| Formula | Symmetry | Case | Method | Absolute value of the energy difference with respect to the NaCl-type structure in the random-phase approximation [meV atom⁻¹] |
|---|---|---|---|---|
| wurtzite CdO | P63mc | type: rock salt | derived from the RPA on a second structure type (on r²SCAN's orbitals) | 68 |